Computed values

With r2SCAN, we obtain for Na2HI (P4/nmm) an electron band mass of 0.51 m₀.
With r2SCAN, we obtain for Ta4Mo3Mn (P4/mmm) a N(EF) including spin-orbit coupling of 0.55 per eV per atom.
With r2SCAN, we obtain for Li4TiSnO6 (C2) a r2SCAN-calculated gap in the absence of spin-orbit effects of 3.72 eV.
With r2SCAN, we obtain for Na2RhP2 (P4/mbm) a Rh-4d N(EF) per eV per Rh atom of 0.37 and a P-3p N(EF) per eV per P atom of 0.29.